Computed values

According to vdW-DF3-opt2, Zr2Pt2AlBi [I-42d] (remark: doubtful: it includes the strain energy of another functional's geometry) has a formation energy of -0.90 eV/atom. At the PET-MAD-S 1.6 (machine-learned potential) level, orthorhombic Ca4ZnCu5Al2 [Amm2, no. 38] shows a formation energy of -0.20 eV/atom. At the r²SCAN level, monoclinic CrPtNi3 [C2/m, no. 12] (remark: doubtful: a missing or small moment may come from starting with too little spin, or none) shows a formation energy of 0.03 eV/atom. At the SG4 level, orthorhombic La3Al4 [Immm, no. 71] shows a formation energy of -0.36 eV/atom. According to OFR2, orthorhombic ordered Be2Hf0.75Zr0.25 [Fmmm, no. 69] (remark: doubtful: it includes the strain energy of another functional's geometry) has a formation energy of -0.20 eV/atom. At the N12 level, orthorhombic MgCd2Se3 [Imm2, no. 44] (remark: doubtful: it includes the strain energy of another functional's geometry) shows a formation energy of -0.70 eV/atom. According to HSE, monoclinic ordered Zr0.25Ti0.75O2 [Cm, no. 8] has a formation energy of -3.33 eV/atom. At the r²SCAN level, CaPb [P4/mmm] shows a formation energy of -0.66 eV/atom. When it is measured, the formation enthalpy is -119.66 kJ/mol (298 K). At the r2SCAN+D3(BJ) level, Sn2SSe3 [P2/m] shows a formation energy of -0.47 eV/atom. According to r²SCAN, tetragonal ZrRuPdGa [I-4m2, no. 119] has a formation energy of -0.67 eV/atom. At the SevenNet-0 (machine-learned potential) level, orthorhombic BaYNO [Pca2_1, no. 29] shows a formation energy of -2.02 eV/atom. At the AM05 level, orthorhombic CuFeCoGe2 [Pmma, no. 51] (remark: doubtful: it includes the strain energy of another functional's geometry) shows a formation energy of -0.23 eV/atom. According to DFT-LDA, monoclinic NbW2SSe5 [Cm, no. 8] (remark: doubtful: it includes the strain energy of another functional's geometry) has a formation energy of -0.77 eV/atom. At the BEEF-vdW level, Ca2Fe2Ge2N [C2/m] (remark: doubtful: it includes the strain energy of another functional's geometry) shows a formation energy of -0.50 eV/atom. According to GGA-PBEsol, trigonal Ni2AuCuSn4 [P-3m1, no. 164] has a formation energy of -0.24 eV/atom. At the DFT-LDA level, ScZrRuCo [F-43m] (remark: doubtful: it includes the strain energy of another functional's geometry) shows a formation energy of -0.51 eV/atom. At the PET-OMAD-S (machine-learned potential) level, La6AlSb2 [P-62m] shows a formation energy of -0.68 eV/atom. At the GGA-PBEsol level, Rh4MnNiSe12 [P-1] shows a formation energy of -0.44 eV/atom. At the MACE-MPA-0 (machine-learned potential) level, monoclinic SrBiO2Cl [P2_1/m, no. 11] shows a formation energy of -2.18 eV/atom. According to HSE, Hf2TaIr [P4/mmm] (remark: doubtful: it includes the strain energy of another functional's geometry) has a formation energy of -0.51 eV/atom. At the GGA-PBEsol level, Pd2TeSeO6 [Cm] (remark: doubtful: it includes the strain energy of another functional's geometry) shows a formation energy of -0.62 eV/atom. According to optB86b-vdW, NbNi2 [Cmcm] (remark: doubtful: it includes the strain energy of another functional's geometry) has a formation energy of -0.25 eV/atom. At the MACE-MPA-0 (machine-learned potential) level, orthorhombic Y3GaO [Cmcm, no. 63] shows a formation energy of -1.50 eV/atom. At the vdW-DF-C09 level, monoclinic Ba3Zn2P4 [C2/m, no. 12] shows a formation energy of -0.94 eV/atom. At the HSE level, tetragonal MgZn2Se3 [I-4m2, no. 119] shows a formation energy of -1.04 eV/atom. According to GGA-PBEsol, Sn5STe4 [R-3m] has a formation energy of -0.32 eV/atom. At the r²SCAN level, orthorhombic Fe3Ni5 [Cmmm, no. 65] shows a formation energy of -0.10 eV/atom. At the HSE level, monoclinic CaZrAs2O8 [C2/m, no. 12] shows a formation energy of -2.28 eV/atom. At the r²SCAN level, monoclinic MoW3ReS9Te [Cm, no. 8] (remark: doubtful: it includes the strain energy of another functional's geometry) shows a formation energy of -0.73 eV/atom. At the HSE level, trigonal ScInCrWO8 [P3m1, no. 156] shows a formation energy of -2.10 eV/atom. According to SevenNet-0 (machine-learned potential), monoclinic Hg2Zn2S3Se [Cm, no. 8] has a formation energy of -0.44 eV/atom. According to DFT-LDA, orthorhombic trititanium aluminide [Pmmn, no. 59] (remark: doubtful: it includes the strain energy of another functional's geometry) has a formation energy of -0.25 eV/atom. When Ti3Al (P63/mmc) is measured, the formation enthalpy is -100.4 kJ/mol (300 K).